Simulation summary

Task: estimate the harmonic transition-state theory on RPBE//rev-vdW-DF2 result for the reaction Rh(acac)(cod)* → Rh(cyclo[CH2CH2CHCHCH2CHCHCH])(acac)* + H* on Rh(111) precovered with 5.1 O per nm² (1.57 nm² cell, acac: acetylacetonate, cod: 1,5-cyclooctadiene) (remark: may be too fast, as any rise to the separated fragments isn't counted; the reactant is unbound in this method, so this means little).
Answer: log10 of the forward rate constant in s⁻¹ (200 °C) 0.0, log10 of the forward rate constant in s⁻¹ (300 °C) 2.2 and log10 of the forward rate constant in s⁻¹ (400 °C) 3.7

Task: estimate the harmonic transition-state theory on r²SCAN+rVV10//rev-vdW-DF2 result for the surface reaction CH2CCHC* → CHCCHC* + H* over θ-CuAl2(101) (Al/Cu termination) (remark: the same calculation in rev-vdW-DF2 missed its lab check on barriers; the surface itself rearranges).
Answer: log10 of the forward rate constant in s⁻¹ (200 °C) -2.2, log10 of the forward rate constant in s⁻¹ (300 °C) 0.4, log10 of the forward rate constant in s⁻¹ (400 °C) 2.3 and log10 of the backward rate constant in s⁻¹ (300 °C, per site at unit coverages) 4.5

Q: What does harmonic transition-state theory on rev-vdW-DF2 give for the reaction Si3H8* → SiH3SiHSiH3* + H* on Si-terminated NbSi2(10-12) precovered with 13.7 Si per nm² (1.53 nm² cell) (remark: this method missed its lab check on clean surfaces' barriers; the layer has a lower arrangement that the search missed)?
A: The log10 of the forward rate constant in s⁻¹ (200 °C) is 6.3, the log10 of the forward rate constant in s⁻¹ (300 °C) is 7.3, the log10 of the forward rate constant in s⁻¹ (400 °C) is 7.9, the log10 of the backward rate constant in s⁻¹ (300 °C, per site at unit coverages) is -0.2 and the log10 of the reaction probability per collision from the gas (300 °C) is -4.1.

Task: estimate the harmonic transition-state theory on RPBE//rev-vdW-DF2 result for the reaction Hf(CH3O)(MeCp)(CH3)* → Hf(MeCp)(CH3)* + CH3O* on Hf/N-terminated HfN(100).
Answer: log10 of the forward rate constant in s⁻¹ (200 °C) 1.3, log10 of the forward rate constant in s⁻¹ (300 °C) 3.3, log10 of the forward rate constant in s⁻¹ (400 °C) 4.7 and log10 of the backward rate constant in s⁻¹ (300 °C, per site at unit coverages) 2.8

Task: estimate the harmonic transition-state theory on rev-vdW-DF2 result for the reaction chd* → cyclo[CH2CHCHCHCHCH]* + H* on Mo(110) precovered with 2.3 acac per nm² (1.75 nm² cell, acac: acetylacetonate, chd: 1,3-cyclohexadiene) (remark: this method missed its lab check on clean surfaces' barriers; the layer has a lower arrangement that the search missed; may be too fast, as any rise to the separated fragments isn't counted).
Answer: log10 of the forward rate constant in s⁻¹ (200 °C) 11.7, log10 of the forward rate constant in s⁻¹ (300 °C) 11.9 and log10 of the forward rate constant in s⁻¹ (400 °C) 12.1

Q: What does harmonic transition-state theory on r²SCAN+rVV10//rev-vdW-DF2 give for the reaction Co(EtCp)* → Co(cyclo[C(CHCH3)CHCHCHCH])* + H* on Co/Si-terminated CoSi2(110) (remark: the same calculation in rev-vdW-DF2 missed its lab check on barriers)?
A: The log10 of the forward rate constant in s⁻¹ (200 °C) is 6.6, the log10 of the forward rate constant in s⁻¹ (300 °C) is 7.6 and the log10 of the forward rate constant in s⁻¹ (400 °C) is 8.4.

Task: estimate the harmonic transition-state theory on optB88-vdW//rev-vdW-DF2 result for CH2CCHC* → CH2C* + CHC* on Al-terminated Ni2Al3(10-11) (remark: the same calculation in rev-vdW-DF2 missed its lab check on barriers).
Answer: log10 of the forward rate constant in s⁻¹ (200 °C) -3.8, log10 of the forward rate constant in s⁻¹ (300 °C) -0.8, log10 of the forward rate constant in s⁻¹ (400 °C) 1.3 and log10 of the backward rate constant in s⁻¹ (300 °C, per site at unit coverages) -0.6

Q: What does harmonic transition-state theory on optB88-vdW//rev-vdW-DF2 give for the HCHO* → CH2* + O* step on the (0001) facet of Ru precovered with 1.3 DMBD per nm² (1.59 nm² cell, dmbd: 2,3-dimethylbutadiene) (remark: the same calculation in rev-vdW-DF2 missed its lab check on clean surfaces' barriers)?
A: The log10 of the forward rate constant in s⁻¹ (200 °C) is 4.7, the log10 of the forward rate constant in s⁻¹ (300 °C) is 6.2, the log10 of the forward rate constant in s⁻¹ (400 °C) is 7.3 and the log10 of the backward rate constant in s⁻¹ (300 °C, per site at unit coverages) is -2.9.

Task: estimate the harmonic transition-state theory on optB88-vdW//rev-vdW-DF2 result for the elementary step NH3(ad) → NH2(ad) + H(ad) on acac-modified Ir(211) (ligand density 1.6 nm⁻²) (1.82 nm² cell, acac: acetylacetonate) (remark: the same calculation in rev-vdW-DF2 missed its lab check on clean surfaces' barriers; the layer rearranges into a lower form than its reference; the layer has a lower arrangement that the search missed; counts from the reactant's rearranged layer; the search may have missed a lower arrangement of the layer).
Answer: log10 of the forward rate constant in s⁻¹ (200 °C) 2.1, log10 of the forward rate constant in s⁻¹ (300 °C) 4.0 and log10 of the forward rate constant in s⁻¹ (400 °C) 5.4

Task: estimate the harmonic transition-state theory on r²SCAN+rVV10//rev-vdW-DF2 result for scission of surface-bound CCHCHCHCC into surface-bound CCHCHCHC and a carbon adatom on the Al/Ru termination of RuAl(110) (remark: the same calculation in rev-vdW-DF2 missed its lab check on barriers; the slab's lower magnetic state isn't used).
Answer: log10 of the forward rate constant in s⁻¹ (200 °C) 0.1, log10 of the forward rate constant in s⁻¹ (300 °C) 2.2, log10 of the forward rate constant in s⁻¹ (400 °C) 3.8 and log10 of the backward rate constant in s⁻¹ (300 °C, per site at unit coverages) -4.5

Q: What does harmonic transition-state theory on rev-vdW-DF2 give for the reaction Co(CO)4* → Co(CO)3* + CO* on Co/Si-terminated CoSi(100) precovered with 3.4 CO per nm² (1.17 nm² cell) (remark: this method missed its lab check on clean surfaces' barriers; it may split as it lands; only an estimate, as no saddle converged; may be too fast, as any rise to the separated fragments isn't counted)?
A: The log10 of the forward rate constant in s⁻¹ (200 °C) is 12.4, the log10 of the forward rate constant in s⁻¹ (300 °C) is 12.6 and the log10 of the forward rate constant in s⁻¹ (400 °C) is 12.7.

Q: What does harmonic transition-state theory on RPBE//rev-vdW-DF2 give for SiCl2N(CH3)2* → SiClN(CH3)2* + Cl* on the Sc/Si-terminated ScSi(010) surface (lattice constants c < a < b) (remark: the saddle has no imaginary mode on a rigid slab)?
A: The log10 of the forward rate constant in s⁻¹ (200 °C) is 12.3, the log10 of the forward rate constant in s⁻¹ (300 °C) is 12.3, the log10 of the forward rate constant in s⁻¹ (400 °C) is 12.3 and the log10 of the backward rate constant in s⁻¹ (300 °C, per site at unit coverages) is 6.5.

Q: What does harmonic transition-state theory on optB88-vdW//rev-vdW-DF2 give for the elementary step SiHCl3* → SiHCl2* + Cl* on C54-phase TiSi2(111) (Si termination) with Cl pre-adsorbed at 10.3 per nm² (simulation cell of 1.36 nm² in the surface plane) (remark: the same calculation in rev-vdW-DF2 missed its lab check on clean surfaces' barriers; the surface itself rearranges; the layer rearranges into a lower form than its reference; the layer has a lower arrangement that the search missed; counts from the reactant's rearranged layer; the top may be too high, as its layer is in a higher form than the reactant's; may include a further rebuilding of the surface)?
A: The log10 of the forward rate constant in s⁻¹ (200 °C) is -13.0, the log10 of the forward rate constant in s⁻¹ (300 °C) is -8.8 and the log10 of the forward rate constant in s⁻¹ (400 °C) is -5.8.

Task: estimate the harmonic transition-state theory on rev-vdW-DF2 result for NiAl(100), Al-terminated: cyclo[C(CHCH)CCCHCH]* → CHCHCCHCHCC* (remark: this method missed its lab check on barriers).
Answer: log10 of the forward rate constant in s⁻¹ (200 °C) -5.8, log10 of the forward rate constant in s⁻¹ (300 °C) -2.5, log10 of the forward rate constant in s⁻¹ (400 °C) -0.2 and log10 of the backward rate constant in s⁻¹ (300 °C) 0.3

Task: estimate the harmonic transition-state theory on rev-vdW-DF2 result for dissociation of adsorbed cyclo[CH2CH2CH2CH2CH2CH2CHCH] into adsorbed cyclo[CH2CH2CH2CHCH2CH2CHCH] and adsorbed H on the Al/Cu-terminated η2-CuAl(001) slab (axis convention b < c < a) (remark: this method missed its lab check on barriers).
Answer: log10 of the forward rate constant in s⁻¹ (200 °C) -7.5, log10 of the forward rate constant in s⁻¹ (300 °C) -3.7, log10 of the forward rate constant in s⁻¹ (400 °C) -1.0, log10 of the backward rate constant in s⁻¹ (300 °C, per site at unit coverages) -0.2 and log10 of the reaction probability per collision from the gas (300 °C) -9.9

Task: estimate the harmonic transition-state theory on optB88-vdW//rev-vdW-DF2 result for the surface reaction cyclo[CCHCHCHCHCH](a) → CHCHCHCHCCH(a) on the W(110) facet (remark: the same calculation in rev-vdW-DF2 missed its lab check on barriers).
Answer: log10 of the forward rate constant in s⁻¹ (200 °C) 5.5, log10 of the forward rate constant in s⁻¹ (300 °C) 6.8, log10 of the forward rate constant in s⁻¹ (400 °C) 7.7 and log10 of the backward rate constant in s⁻¹ (300 °C) -4.2